Simulation summary

[PBEsol] SrAuSn2 (Cmcm), (001) surface, 7.0 Å film (remark: doubtful): electronic density of states near the Fermi level (within about 0.2 eV) = 0.531 states/eV per atom
[rVV10] IrRhGe4(110) (No. 141), 8.3 Å thick film: electronic density of states near the Fermi level (within about 0.2 eV) = 0.543 states/eV per atom
[v2-sregTM] CaPd2GeSi(100) (No. 107), 8.4 Å thick film: electronic density of states near the Fermi level (within about 0.2 eV) = 0.568 states/eV per atom
[PBEsol] Zr4N5 (No. 12): electronic density of states near the Fermi level (within about 0.2 eV) = 0.202 states/eV per atom, Hill shear modulus = 124.0 GPa, modulus of elasticity (Hill average) = 313.0 GPa, ν_H = 0.262, polycrystalline longitudinal sound velocity = 7.881 km s⁻¹, shear sound speed (polycrystalline) = 4.473 km s⁻¹
[HSE06+D3(BJ)] NbWS3Se (P21/m), sheet, 1 layer: electronic density of states near the Fermi level (within about 0.2 eV) = 0.298 states/eV per atom
[r2SCAN] CoPdSn2(10-10) (No. 164), 13.6 Å thick film: electronic density of states near the Fermi level (within about 0.2 eV) = 0.515 states/eV per atom
[r2SCAN+D3(BJ)] Cs2PdAuO4 (No. 38): electronic density of states near the Fermi level (within about 0.2 eV) = 0.724 states/eV per atom
[HISS] Ir2In3(0001) (No. 164), 5.5 Å thick film (remark: doubtful): electronic density of states near the Fermi level (within about 0.2 eV) = 0.436 states/eV per atom
[rev-vdW-DF2] Ag3Sn (P63/mmc), (10-10) surface, 10.3 Å film (remark: doubtful): electronic density of states near the Fermi level (within about 0.2 eV) = 0.403 states/eV per atom
[PBEsol] TiIrZn2 (F-43m), (110) surface, 6.5 Å film (remark: doubtful: the cell's symmetry or starting geometry may have kept it from a lower structure): electronic density of states near the Fermi level (within about 0.2 eV) = 0.818 states/eV per atom
[HISS] CaRuSn(100) (No. 129), 6.8 Å thick film: electronic density of states near the Fermi level (within about 0.2 eV) = 0.389 states/eV per atom
[optB86b-vdW] YNi4Sb2(100) (No. 136), 3.7 Å thick film: electronic density of states near the Fermi level (within about 0.2 eV) = 1.366 states/eV per atom
[r2SCAN] CaRhP(110) (No. 109), 10.2 Å thick film: electronic density of states near the Fermi level (within about 0.2 eV) = 0.371 states/eV per atom
[BEEF-vdW] cubic double perovskite Ba2YMoO6(110), 8.8 Å thick film: electronic density of states near the Fermi level (within about 0.2 eV) = 0.534 states/eV per atom
[PBEsol] YPtSn (P-62m), (10-10) surface, 12.9 Å film: electronic density of states near the Fermi level (within about 0.2 eV) = 0.543 states/eV per atom
[PBEsol] LaIrRhSnP(100) (No. 129), 8.2 Å thick film: electronic density of states near the Fermi level (within about 0.2 eV) = 0.635 states/eV per atom
[BEEF-vdW] PtSbAs(001) (No. 14), 9.4 Å thick film: electronic density of states near the Fermi level (within about 0.2 eV) = 0.386 states/eV per atom
[LDA] TiAg2Al, (110) surface slab, thickness ≈ 8 Å, W substituted for the outermost Ti (remark: doubtful): electronic density of states near the Fermi level (within about 0.2 eV) = 0.820 states/eV per atom
[PBEsol] Mn2Ga2Si, (0001) surface slab, ca. 10 Å thick, in the ordered crystal's own setting, outermost Ga sites occupied by Pb: electronic density of states near the Fermi level (within about 0.2 eV) = 0.544 states/eV per atom, spin polarization near E_F = -0.24 %, maximum local spin moment = 2.017 μB
[r2SCAN+SOC] ScPt2In(110) (No. 123), 7.3 Å thick film: electronic density of states near the Fermi level (within about 0.2 eV) = 0.355 states/eV per atom
[PBEsol] Hf4NiGe4(110) (No. 12), 13.8 Å thick film: electronic density of states near the Fermi level (within about 0.2 eV) = 0.612 states/eV per atom
[HSEsol+SOC] YPdNiIn (No. 216): electronic density of states near the Fermi level (within about 0.2 eV) = 0.460 states/eV per atom, mean Fermi speed = 7.078 10⁵ m/s
[r2SCAN] SrAgIn (P-62m), (10-10) surface, 6.7 Å film (remark: doubtful): electronic density of states near the Fermi level (within about 0.2 eV) = 0.514 states/eV per atom
[r2SCAN] ordered Ta0.6Nb0.4C(001) (No. 71), 15.7 Å thick film: electronic density of states near the Fermi level (within about 0.2 eV) = 0.354 states/eV per atom